Simulation summary

compound & symmetry & method & energy of formation [eV per atom] & experimental value \\
\hline
Zr2Rh2In3 & C2/m & r²SCAN & -0.58 & - \\
Hf$_{2}$RhIrBi$_{2}$ & Pm, #6 & r²SCAN & -0.72 & - \\
LiMgCl$_{3}$ & C2/m, #12 & r²SCAN & -2.11 & - \\
ScFe$_{3}$B$_{2}$ & P6/mmm, #191 & r²SCAN & -0.29 & - \\
Y4TeSe3 & Pm-3m & r²SCAN+rVV10 & -1.87 & - \\
KTe6 & C2/c & r²SCAN+rVV10 & -0.30 & - \\
In2ZrBr4Cl2 & C2/m & r²SCAN+rVV10 & -1.39 & - \\
Zr$_{2}$AgAl$_{3}$ & R$\bar{3}$m, #166 & r²SCAN & -0.50 & - \\
La$_{2}$AgAu & Pm, #6 & r²SCAN & -0.58 & - \\
BaCaMg$_{2}$Ga$_{2}$ & P$\bar{3}$m1, #164 & r²SCAN & -0.35 & - \\
Tl$_{4}$Ce$_{3}$YS$_{8}$ & R$\bar{3}$m, #166 & r²SCAN+rVV10 & -1.69 & - \\
La2ScAu2 & P4/mbm & r²SCAN & -0.68 & - \\
Cs$_{4}$RbNp$_{3}$O$_{12}$ & I4/mmm, #139 & r²SCAN+U & -2.60 & - \\
Ca2NiIO6 & P21/c & r²SCAN+U & -1.81 & - \\
CoSn$_{4}$ & Ccce, #68 & r²SCAN & 0.09 & - \\
ErPtZn & Pnma & r²SCAN & -1.09 & - \\
Pb$_{6}$HgCl$_{12}$ & R$\bar{3}$, #148 & r²SCAN+rVV10 & -1.28 & - \\
SrRhPdSnSb & P4/nmm & r²SCAN & -0.80 & - \\
ScIrAl$_{2}$ & Cmcm, #63 & r²SCAN & -0.91 & - \\
CaMgPd$_{2}$Ga$_{2}$ & P$\bar{3}$m1, #164 & r²SCAN & -0.70 & - \\
Sr2LaPt4Sn3 & P-4m2 & r²SCAN & -0.91 & - \\
Pd$_{4}$Au$_{4}$In & I4/mmm, #139 & r²SCAN & -0.22 & - \\
CoInSn & Fddd, #70 & r²SCAN & 0.09 & - \\
12R-PbI2 & R-3m & r²SCAN+rVV10 & -0.73 & PbI2 (CdI2 type, P-3m1): formation enthalpy -41.85 kcal/mol (298 K) \\
CsKBiO$_{3}$ & C2/c, #15 & r²SCAN & -1.37 & - \\
Ba$_{3}$Sr$_{4}$Au$_{2}$ & C2/m, #12 & r²SCAN & -0.36 & - \\
Ra$_{3}$Tc$_{2}$O$_{9}$ & R$\bar{3}$m, #166 & r²SCAN & -2.29 & - \\
Tm$_{4}$B$_{3}$C$_{4}$ & P$\bar{1}$, #2 & r²SCAN & -0.68 & - \\
Sr$_{2}$Pd$_{2}$Ga$_{3}$ & C2/m, #12 & r²SCAN & -0.67 & - \\
Cs3Nb2Br9 & P63/mmc & r²SCAN+rVV10 & -1.56 & - \\
Ba2CaInTe5 & Cmc21 & r²SCAN+rVV10 & -1.43 & - \\
Ca$_{2}$PtGa$_{2}$ & C2/m, #12 & r²SCAN & -0.80 & - \\